{"formula": "(Ge)(O)(Si)Si dangling-bond center, with the DB on the central Si, near the SiO2/Si0.5Ge0.5(001) interface (Si0.5Ge0.5 coherently strained to Si)", "case": "0.7 Å into the Si0.5Ge0.5 from interface 2, total charge 0, reaction: Si-H + HF → Si-F + H2", "xc": "r2SCAN+rVV10 + transition-state theory with a kT/h prefactor", "remark": "one path at one site in one model; not checked against measurements", "log10(kf/s⁻¹) with zero-point energy correction at 125 °C": -0.7, "log10(kf/s⁻¹) with zero-point energy correction at 400 °C": 5.1}
{"formula": "a regular Ge-O bond near the interface of Al2O3 on Ge(001)", "case": "0.1 Å into the amorphous Al2O3 from interface 1, the upper (001) face of Ge against Al2O3, total charge 0, reaction: Ge-O + H2 → Ge-H + H-O", "xc": "HISS + transition-state theory with a kT/h prefactor", "remark": "one path at one site in one model; not checked against measurements", "log10(kf/s⁻¹) with zero-point energy correction at 125 °C": 5.8, "log10(kf/s⁻¹) with zero-point energy correction at 400 °C": 8.9, "log10 of the ZPE-corrected reverse rate constant in s⁻¹ at 125 °C": 5.1, "log10 of the ZPE-corrected reverse rate constant in s⁻¹ at 400 °C": 8.5}
{"formula": "O vacancy near the interface of amorphous SiO2 on single-layer MoS2", "case": "8.0 Å into the amorphous SiO2 from interface 1, total charge 0, reaction: Si-Si + H2O → Si-OH + H-Si", "xc": "r2SCAN+rVV10 + transition-state theory with a kT/h prefactor", "remark": "one path at one site in one model; may include a change elsewhere in the stack; not checked against measurements", "log10(kf/s⁻¹) with zero-point energy correction at 125 °C": 2.2, "log10(kf/s⁻¹) with zero-point energy correction at 400 °C": 6.8, "log10 of the ZPE-corrected reverse rate constant in s⁻¹ at 125 °C": -25.1, "log10 of the ZPE-corrected reverse rate constant in s⁻¹ at 400 °C": -9.3}
{"formula": "O vacancy near the SiO2/Si0.75Ge0.25(110) interface, Si0.75Ge0.25 coherently strained to Si", "case": "0.1 Å into the Si0.75Ge0.25 from interface 1, total charge 0, reaction: Si-Si + H2O → Si-OH + H-Si", "xc": "HISS + transition-state theory with a kT/h prefactor", "remark": "one path at one site in one model; an end point may not be fully relaxed; not checked against measurements", "log10(kf/s⁻¹) with zero-point energy correction at 125 °C": -6.0, "log10(kf/s⁻¹) with zero-point energy correction at 400 °C": 1.9, "log10 of the ZPE-corrected reverse rate constant in s⁻¹ at 125 °C": -14.9, "log10 of the ZPE-corrected reverse rate constant in s⁻¹ at 400 °C": -3.3}
{"formula": "vacant O site near the boundary between non-crystalline ZrO2 and non-crystalline Al2O3", "case": "5.4 Å into the amorphous ZrO2 from interface 1, total charge +2, reaction: H in the O vacancy + H on a nearby anion → the vacancy + H2", "xc": "HISS + transition-state theory with a kT/h prefactor", "remark": "one path at one site in one model; not checked against measurements", "log10(kf/s⁻¹) with zero-point energy correction at 125 °C": 6.8, "log10(kf/s⁻¹) with zero-point energy correction at 400 °C": 9.5, "log10 of the ZPE-corrected reverse rate constant in s⁻¹ at 125 °C": 6.2, "log10 of the ZPE-corrected reverse rate constant in s⁻¹ at 400 °C": 9.2}
{"formula": "Si dangling-bond defect of the Si_2O≡Si type near the interface of HfO2 on Si(001)", "case": "0.4 Å into the Si from interface 1, the upper (001) face of Si against HfO2, total charge 0, reaction: Si-H + HF → Si-F + H2", "xc": "HISS + transition-state theory with a kT/h prefactor", "remark": "one path at one site in one model; not checked against measurements", "log10(kf/s⁻¹) with zero-point energy correction at 125 °C": 4.3, "log10(kf/s⁻¹) with zero-point energy correction at 400 °C": 8.0, "log10 of the ZPE-corrected reverse rate constant in s⁻¹ at 125 °C": -10.8, "log10 of the ZPE-corrected reverse rate constant in s⁻¹ at 400 °C": -0.9}
{"formula": "a Ge dangling bond (backed by two Ge and one O) near the interface of GeO2 on Ge(001)", "case": "0.9 Å into the Ge from interface 1, total charge 0, reaction: among the atoms of Ge-Cl + H2O, a step that breaks Ge-Cl and O-H and forms Ge-O, Ge-Cl, Ge-O and O-H", "xc": "HSE06 + transition-state theory with a kT/h prefactor", "remark": "one path at one site in one model; a more direct path may be much lower; may include a change elsewhere in the stack; not checked against measurements", "log10(kf/s⁻¹) with zero-point energy correction at 125 °C": 4.9, "log10(kf/s⁻¹) with zero-point energy correction at 400 °C": 8.4, "log10 of the ZPE-corrected reverse rate constant in s⁻¹ at 125 °C": 2.9, "log10 of the ZPE-corrected reverse rate constant in s⁻¹ at 400 °C": 7.2}
{"formula": "As• site back-bonded to two Ga and one As, near the interface of Al2O3 grown on As-terminated GaAs(001)", "case": "1.2 Å into the GaAs from interface 1, the upper As-terminated (001) face of GaAs against Al2O3, total charge 0, reaction: As• + H2O → As-OH + H", "xc": "HSE06 + transition-state theory with a kT/h prefactor", "remark": "one path at one site in one model; the released atom ends up bonded, not free; not checked against measurements", "log10(kf/s⁻¹) with zero-point energy correction at 125 °C": 2.9, "log10(kf/s⁻¹) with zero-point energy correction at 400 °C": 7.2, "log10 of the ZPE-corrected reverse rate constant in s⁻¹ at 125 °C": 0.8, "log10 of the ZPE-corrected reverse rate constant in s⁻¹ at 400 °C": 6.0}
{"formula": "an O vacancy near the interface of Al2SiO5 on GaN(0001)", "case": "2.4 Å into the amorphous Al2SiO5 from interface 1, the Ga face, (0001), of GaN against Al2SiO5, total charge 0, reaction: Si-Si + H2 → Si-H + H-Si", "xc": "r2SCAN+rVV10 + transition-state theory with a kT/h prefactor", "remark": "one path at one site in one model; the reactants have a lower arrangement; not checked against measurements", "log10(kf/s⁻¹) with zero-point energy correction at 125 °C": 7.9, "log10(kf/s⁻¹) with zero-point energy correction at 400 °C": 10.2}
{"formula": "a Si dangling bond (backed by two Si and one Ge) near the interface of HfO2/SiO2 on Si0.75Ge0.25(001) strained to Si", "case": "0.4 Å into the Si0.75Ge0.25 from interface 1, the upper (001) face of Si0.75Ge0.25 against SiO2, total charge 0, reaction: Si-H + H′2 → Si-H′ + HH′", "xc": "HISS + transition-state theory with a kT/h prefactor", "remark": "one path at one site in one model; more than one step, with one saddle converged; the same calculation in HSE06 missed its lab check", "log10(kf/s⁻¹) with zero-point energy correction at 125 °C": -25.2, "log10(kf/s⁻¹) with zero-point energy correction at 400 °C": -9.4, "log10 of the ZPE-corrected reverse rate constant in s⁻¹ at 125 °C": -21.2, "log10 of the ZPE-corrected reverse rate constant in s⁻¹ at 400 °C": -7.1}
{"formula": "Si dangling-bond defect of the Si_2O≡Si type near the interface of HfSiO4 on Si(001)", "case": "0.7 Å into the Si from interface 1, the upper (001) face of Si against HfSiO4, total charge -1, reaction: Si-H + H in a bond of the channel → bare Si + H2", "xc": "HSE06 + transition-state theory with a kT/h prefactor", "remark": "one path at one site in one model; the bonds that change differ from those named; the reactants have a lower arrangement; this method missed its lab check", "log10(kf/s⁻¹) with zero-point energy correction at 125 °C": 2.5, "log10(kf/s⁻¹) with zero-point energy correction at 400 °C": 7.0}
{"formula": "an O dangling bond (backed by one Si) near the interface of SiO2 on Si(110)", "case": "5.7 Å into the amorphous SiO2 from interface 1, total charge 0, reaction: O-H + H′2 → O-H′ + HH′", "xc": "RPBE + transition-state theory with a kT/h prefactor", "remark": "one path at one site in one model; the same calculation in HSE06 missed its lab check", "log10(kf/s⁻¹) with zero-point energy correction at 125 °C": -20.2, "log10(kf/s⁻¹) with zero-point energy correction at 400 °C": -6.4, "log10 of the ZPE-corrected reverse rate constant in s⁻¹ at 125 °C": -20.2, "log10 of the ZPE-corrected reverse rate constant in s⁻¹ at 400 °C": -6.4}